DFT results

Within r2SCAN meta-GGA, NiAg3Au12 [P4/mmm] is found to have an Au–Au nearest-neighbor distance of 2.80 Å, a first-neighbor distance r(Ni–Au) of 2.80 Å and a first-neighbor distance r(Ag–Au) of 2.89 Å.